amorphous In-Ga-Zn oxide (In:Ga:Zn = 1:2:1), O atom (bonded to 1 In and 2 Ga; 3.25 Å from the defect) at an O vacancy holding two H (charge +2; as one H on metal and a hydroxyl; the missing O was bonded to 2 Ga and 1 Zn; nearest metals Ga at 1.7 Å, Zn at 2.1 Å, Ga at 2.9 Å, Ga at 3.1 Å and Zn at 3.3 Å) by DFT (r2SCAN) (remark: not checked against measurements; a learned potential made the glass; includes a lasting rearrangement of the glass; without the cell's charged background, about 0.2 eV higher per unit of positive charge; with the core hole its sign may differ) → initial-state O 1s binding-energy shift (relative to its element's mean in the defect-free film) 0.08 eV, initial-state O 1s binding-energy shift (relative to the same atom without the defect) 0.16 eV
amorphous indium gallium zinc oxide with an atomic ratio of In:Ga:Zn = 2:1:2, O atom (bonded to 1 In and 3 Zn; 3.85 Å from the defect) at two interstitial H from a split H2 (charge 0; as one H on metal and a hydroxyl; the metals nearest to either H are In at 1.9 Å, Zn at 2.4 Å, Zn at 2.4 Å, Zn at 2.5 Å and Zn at 2.5 Å) by DFT (r2SCAN) (remark: not checked against measurements; a learned potential made the glass; with the core hole its sign may differ) → initial-state O 1s binding-energy shift (relative to its element's mean in the defect-free film) -0.07 eV, initial-state O 1s binding-energy shift (relative to the same atom without the defect) 0.02 eV
a-InZnO (In:Zn = 1:5), O atom (bonded to 4 Zn; 3.03 Å from the defect) at interstitial H (charge -1; as a hydroxyl; nearest metals Zn at 2.4 Å, Zn at 2.6 Å, Zn at 2.7 Å, Zn at 2.9 Å and Zn at 3.0 Å) by DFT (r2SCAN) (remark: not checked against measurements; a learned potential made the glass; it may ionize in a larger cell; metals trap two of the electrons, and in HSE06 such forms are almost never as stable as charge +1; without the cell's charged background, about 0.2 eV higher per unit of positive charge; with the core hole its sign may differ) → initial-state O 1s binding-energy shift (relative to its element's mean in the defect-free film) 0.30 eV, initial-state O 1s binding-energy shift (relative to the same atom without the defect) -0.12 eV
a-InZnO (In:Zn = 5:1), O atom (bonded to 4 In; 2.48 Å from the defect) at an O vacancy (charge +2; the missing O was bonded to 3 In; nearest metals In at 1.9 Å, In at 2.0 Å, In at 2.2 Å, In at 3.7 Å and In at 3.9 Å) by DFT (r2SCAN) (remark: not checked against measurements; a learned potential made the glass; without the cell's charged background, about 0.2 eV higher per unit of positive charge; with the core hole its sign may differ) → initial-state O 1s binding-energy shift (relative to its element's mean in the defect-free film) 0.45 eV, initial-state O 1s binding-energy shift (relative to the same atom without the defect) 0.45 eV
a-InZnO (In:Zn = 1:3), O atom (bonded to 1 In and 3 Zn; 3.25 Å from the defect) at an O vacancy holding one H (charge +1; as H on metal; the missing O was bonded to 4 Zn; nearest metals Zn at 1.9 Å, Zn at 2.0 Å, Zn at 2.0 Å, Zn at 3.0 Å and Zn at 3.5 Å) by DFT (r2SCAN) (remark: not checked against measurements; a learned potential made the glass; without the cell's charged background, about 0.2 eV higher per unit of positive charge; with the core hole its sign may differ) → initial-state O 1s binding-energy shift (relative to its element's mean in the defect-free film) 0.01 eV, initial-state O 1s binding-energy shift (relative to the same atom without the defect) 0.07 eV
amorphous indium gallium zinc oxide with an atomic ratio of In:Ga:Zn = 2:3:1, O atom (bonded to 1 In and 2 Ga; 2.99 Å from the defect) at an O vacancy (charge 0; the missing O was bonded to 1 In and 2 Ga; nearest metals Ga at 1.5 Å, In at 1.9 Å, Ga at 2.4 Å, Ga at 3.3 Å and Ga at 3.7 Å) by DFT (r2SCAN) (remark: not checked against measurements; a learned potential made the glass; with the core hole its sign may differ) → initial-state O 1s binding-energy shift (relative to its element's mean in the defect-free film) -0.52 eV, initial-state O 1s binding-energy shift (relative to the same atom without the defect) 0.04 eV
a-InZnO (In:Zn = 1:2), O atom (bonded to 2 In and 2 Zn; 2.99 Å from the defect) at interstitial H (charge -1; as H on metal; nearest metals Zn at 1.6 Å, Zn at 1.8 Å, Zn at 2.5 Å, In at 2.9 Å and Zn at 3.3 Å) by DFT (r2SCAN) (remark: not checked against measurements; a learned potential made the glass; usually not the lowest form at this charge; without the cell's charged background, about 0.2 eV higher per unit of positive charge; with the core hole its sign may differ) → initial-state O 1s binding-energy shift (relative to its element's mean in the defect-free film) -0.07 eV, initial-state O 1s binding-energy shift (relative to the same atom without the defect) -0.01 eV
amorphous In2O3, O atom (bonded to 4 In; to 3 In without the defect; 3.50 Å from the defect) at interstitial H (charge -1; as a hydroxyl; nearest metals In at 2.5 Å, In at 2.7 Å, In at 2.8 Å, In at 2.9 Å and In at 2.9 Å) by DFT (r2SCAN) (remark: not checked against measurements; a learned potential made the glass; it may ionize in a larger cell; metals trap two of the electrons, and in HSE06 such forms are almost never as stable as charge +1; includes a lasting rearrangement of the glass; without the cell's charged background, about 0.2 eV higher per unit of positive charge; with the core hole its sign may differ) → initial-state O 1s binding-energy shift (relative to its element's mean in the defect-free film) -0.03 eV, initial-state O 1s binding-energy shift (relative to the same atom without the defect) -0.07 eV
amorphous In-Ga-Zn oxide (In:Ga:Zn = 4:1:1), O atom (bonded to 1 In and 2 Ga; 2.47 Å from the defect) at an O vacancy with one H 4.2 Å away (charge -1; as H on metal; the missing O was bonded to 1 In and 2 Ga; the metals nearest to the vacant site are Zn at 1.7 Å, In at 1.8 Å, In at 2.3 Å, In at 2.4 Å and Ga at 3.5 Å) by DFT (r2SCAN) (remark: not checked against measurements; a learned potential made the glass; metals trap two of the electrons, and in HSE06 such forms are almost never as stable as charge +1; without the cell's charged background, about 0.2 eV higher per unit of positive charge; with the core hole its sign may differ) → initial-state O 1s binding-energy shift (relative to its element's mean in the defect-free film) 0.17 eV, initial-state O 1s binding-energy shift (relative to the same atom without the defect) 0.03 eV
a-InZnO (In:Zn = 2:1), O atom (bonded to 3 In and 1 Zn; 3.55 Å from the defect) at interstitial H (charge -1; as H on metal; nearest metals In at 1.9 Å, In at 2.0 Å, Zn at 2.9 Å, In at 3.1 Å and In at 3.1 Å) by DFT (r2SCAN) (remark: not checked against measurements; a learned potential made the glass; usually not the lowest form at this charge; without the cell's charged background, about 0.2 eV higher per unit of positive charge; with the core hole its sign may differ) → initial-state O 1s binding-energy shift (relative to its element's mean in the defect-free film) -0.04 eV, initial-state O 1s binding-energy shift (relative to the same atom without the defect) 0.02 eV
amorphous In-Ga-Zn oxide (In:Ga:Zn = 1:4:1), O atom (bonded to 1 In and 2 Ga; 2.54 Å from the defect) at an O vacancy (charge +2; the missing O was bonded to 2 Ga and 1 Zn; nearest metals Ga at 2.1 Å, Ga at 2.4 Å, Ga at 2.8 Å, Ga at 3.0 Å and Zn at 3.2 Å) by DFT (r2SCAN) (remark: not checked against measurements; a learned potential made the glass; without the cell's charged background, about 0.2 eV higher per unit of positive charge; with the core hole its sign may differ) → initial-state O 1s binding-energy shift (relative to its element's mean in the defect-free film) 0.62 eV, initial-state O 1s binding-energy shift (relative to the same atom without the defect) 0.61 eV
amorphous indium gallium zinc oxide with an atomic ratio of In:Ga:Zn = 1:3:6, O atom (bonded to 1 Ga and 3 Zn; 3.33 Å from the defect) at interstitial H (charge -1; as a hydroxyl; nearest metals Ga at 2.5 Å, Zn at 2.7 Å, Ga at 2.8 Å, Zn at 2.9 Å and In at 2.9 Å) by DFT (r2SCAN) (remark: not checked against measurements; a learned potential made the glass; metals trap two of the electrons, and in HSE06 such forms are almost never as stable as charge +1; includes a lasting rearrangement of the glass; without the cell's charged background, about 0.2 eV higher per unit of positive charge; with the core hole its sign may differ) → initial-state O 1s binding-energy shift (relative to its element's mean in the defect-free film) -0.45 eV, initial-state O 1s binding-energy shift (relative to the same atom without the defect) -0.90 eV
a-GaZnO (Ga:Zn = 1:1), O atom (bonded to 2 Ga and 1 Zn; 2.78 Å from the defect) at an O vacancy holding two H (charge 0; as two H on metals; the missing O was bonded to 2 Ga and 1 Zn; nearest metals Ga at 1.8 Å, Ga at 1.9 Å, Zn at 2.4 Å, Zn at 2.6 Å and Ga at 3.4 Å) by DFT (r2SCAN) (remark: not checked against measurements; a learned potential made the glass; includes a lasting rearrangement of the glass; with the core hole its sign may differ) → initial-state O 1s binding-energy shift (relative to its element's mean in the defect-free film) 0.11 eV, initial-state O 1s binding-energy shift (relative to the same atom without the defect) -0.11 eV
a-InGaO (In:Ga = 1:5), O atom (bonded to 3 Ga; 3.67 Å from the defect) at interstitial H (charge +1; as a hydroxyl; nearest metals Ga at 2.4 Å, In at 2.6 Å, Ga at 2.7 Å, Ga at 2.9 Å and Ga at 3.0 Å) by DFT (r2SCAN) (remark: not checked against measurements; a learned potential made the glass; without the cell's charged background, about 0.2 eV higher per unit of positive charge; with the core hole its sign may differ) → initial-state O 1s binding-energy shift (relative to its element's mean in the defect-free film) 0.27 eV, initial-state O 1s binding-energy shift (relative to the same atom without the defect) -0.07 eV
amorphous-phase Ga2O3, O atom (bonded to 3 Ga; 3.57 Å from the defect) at an O vacancy with one H 2.5 Å away (charge -1; as H on metal; the missing O was bonded to 3 Ga; the metals nearest to the vacant site are Ga at 1.1 Å, Ga at 1.6 Å, Ga at 2.5 Å, Ga at 3.1 Å and Ga at 3.4 Å) by DFT (r2SCAN) (remark: not checked against measurements; a learned potential made the glass; metals trap two of the electrons; without the cell's charged background, about 0.2 eV higher per unit of positive charge; with the core hole its sign may differ) → initial-state O 1s binding-energy shift (relative to its element's mean in the defect-free film) 0.10 eV, initial-state O 1s binding-energy shift (relative to the same atom without the defect) 0.10 eV
a-GaZnO (Ga:Zn = 2:1), O atom (bonded to 1 Ga and 3 Zn; 2.68 Å from the defect) at an O vacancy holding one H (charge -1; as H on metal; the missing O was bonded to 2 Ga and 2 Zn; nearest metals Ga at 1.8 Å, Zn at 2.1 Å, Zn at 2.1 Å, Ga at 2.4 Å and Ga at 3.3 Å) by DFT (r2SCAN) (remark: not checked against measurements; a learned potential made the glass; metals trap two of the electrons; includes a lasting rearrangement of the glass; without the cell's charged background, about 0.2 eV higher per unit of positive charge; with the core hole its sign may differ) → initial-state O 1s binding-energy shift (relative to its element's mean in the defect-free film) -0.35 eV, initial-state O 1s binding-energy shift (relative to the same atom without the defect) 0.27 eV